DFT results

Task: estimate the HSE06 result for the (0001) surface of CoNi2Al4 (R-3m) (19.4 Å film).
Answer: computed band gap 0.00 eV

Task: estimate the HSE12s result for Hf2CBi(11-20) surface (P63/mmc, No. 194) (8.5 Å thin film).
Answer: computed band gap 0.00 eV

Q: What does HSE06 give for SnSe3 (P21/m, No. 11)?
A: The computed band gap is 0.00 eV.

Q: What does HSE06 give for Y2ZrZn3(10-10) surface (P-3m1, No. 164) (4.2 Å thin film)?
A: The computed band gap is 0.00 eV.

Q: What does HSE06 give for the (100) surface of Y2Rh2Au (P4/mbm) (3.6 Å film)?
A: The computed band gap is 0.00 eV.

Q: What does PBEsol give for ordered Cs0.5Rb0.5BiS2 (C2, No. 5)?
A: The computed band gap is 1.71 eV.

Q: What does HSEsol give for NaAgF2(100) surface (C2/m, No. 12) (8.2 Å thin film)?
A: The computed band gap is 3.63 eV.

Q: What does HSE06+D3(BJ) give for a two-dimensional crystal of AgSb2Te4 (R-3m, No. 166) (1L)?
A: The computed band gap is 0.00 eV.